Computed values

| Crystal | Case | Functional | Result |
|---|---|---|---|
| initially bare Cu(111), then modified (added H: 4.6 per nm²) | recoil ejection of H from the surface, kick along the outward normal to the H atom, which has 3 H-Cu bonds to the surface and is outermost, 0.66 nm² cell at 0 K, one trajectory after a recoil of 2.782 eV | r2SCAN molecular dynamics | kinetic energy of the H along the normal (at 2.41 fs) 2.25 eV; kinetic energy of the H along the normal (at 5.31 fs) 1.25 eV; kinetic energy of the H along the normal (at 9.61 fs) 0.47 eV; kinetic energy of the H along the normal (at 15.12 fs) 0.23 eV |
| H/Si0.5Ge0.5(100)-(2×1) (1 H per dimer atom) + HF (0.8 nm⁻²) | recoil ejection of H from the surface, outward normal impulse on an outermost hydrogen atom bound to 1 surface germanium atom, recoil energy 3.333 eV, one trajectory in a 1.22 nm² simulation cell at 0 K | r2SCAN molecular dynamics | kinetic energy of the H along the normal (at 2.26 fs) 2.30 eV; kinetic energy of the H along the normal (at 5.26 fs) 1.01 eV; kinetic energy of the H along the normal (at 9.73 fs) 0.46 eV; kinetic energy of the H along the normal (at 16.03 fs) 0.23 eV |
| Si(111), with one H on each top Si atom, then modified (added HCl: 2.6 per nm²) | recoil ejection of H from the surface, kick along the outward normal to the H atom, which has 1 H-Si bond to the surface and lies 0.70 Å below the highest atom, 1.15 nm² cell at 0 K, one trajectory after a recoil of 3.776 eV | r2SCAN molecular dynamics | kinetic energy of the H along the normal (at 2.12 fs) 2.62 eV; kinetic energy of the H along the normal (at 4.94 fs) 1.15 eV; kinetic energy of the H along the normal (at 9.27 fs) 0.50 eV; kinetic energy of the H along the normal (at 15.63 fs) 0.24 eV |
| rearranged form of α-cristobalite SiO2(101) with NH2 | recoil ejection of H from the surface, outward normal impulse on an outermost hydrogen atom bound to 1 surface nitrogen atom, recoil energy 5.469 eV, one trajectory in a 1.63 nm² simulation cell at 0 K | r2SCAN molecular dynamics | kinetic energy of the H along the normal (at 1.81 fs) 3.20 eV; kinetic energy of the H along the normal (at 4.56 fs) 0.92 eV; kinetic energy of the H along the normal (at 10.46 fs) 0.27 eV; kinetic energy of the H along the normal (at 17.38 fs) 0.20 eV; kinetic energy of the H along the normal (at 26.19 fs) 0.18 eV |